DFT results

crystal	symmetry	method	theoretical electronic band gap [eV]
Sr8Ir4CoPd3	R3m	DFT-LDA	0.00